CsPt2Si2 [I4/mmm] by r²SCAN -> magnetic moment per atom 0.00 Bohr magnetons per atom
BPH [Cm] by r²SCAN -> magnetic moment per atom 0.00 Bohr magnetons per atom
thallium triborate (TlB3O5) [C2/c] by r²SCAN -> magnetic moment per atom 0.00 Bohr magnetons per atom
Ta3InC2 [P63/mmc] by r2SCAN+rVV10 -> magnetic moment per atom 0.00 Bohr magnetons per atom
Mg2ZnO3 [P21/m] by r2SCAN+rVV10 -> magnetic moment per atom 0.00 Bohr magnetons per atom
Y3N2F3 [R-3m] by r²SCAN -> magnetic moment per atom 0.00 Bohr magnetons per atom
HgZnGa3As3Se2 [P1] by r²SCAN -> magnetic moment per atom 0.00 Bohr magnetons per atom
Na2TlInSeS3 [R3m] by r²SCAN -> magnetic moment per atom 0.00 Bohr magnetons per atom
InIrS3 [R3m] by optB86b-vdW -> magnetic moment per atom 0.00 Bohr magnetons per atom
Hf12Al4C9 [P-3m1] by r²SCAN -> magnetic moment per atom 0.00 Bohr magnetons per atom
RaThO3 [Pm-3m] by r2SCAN+rVV10 -> magnetic moment per atom 0.00 Bohr magnetons per atom
Zr2NiP2 [P63/mmc] by r²SCAN -> magnetic moment per atom 0.00 Bohr magnetons per atom